Calculated properties

compound  case  functional  remark  adsorption energy of the intact molecule, negative when bound [eV]
clean ruthenium (0001) surface  isopropoxodimethylaluminium adsorbed on a full inhibitor layer of acetylacetone (enol) (bound by Hacac → C5H7O2* + ½ H2; 2.5 per nm²), surface cell area 1.57 nm²  optB88-vdW//r2SCAN+rVV10  not checked against measurements  -1.45
amorphous Si3N4 with 4.3 NH2 and 4.3 NH per nm²  bis(cyclopentadienyl)ruthenium adsorbed on a full inhibitor layer of acetylacetone (enol) (bound by Hacac + NH2* → C5H7O2* + NH3; 3.4 per nm²), 1.16 nm² cell  optB88-vdW//r2SCAN+rVV10  not checked against measurements; one patch of a glass that a learned potential made; the slab has a lower form  -0.78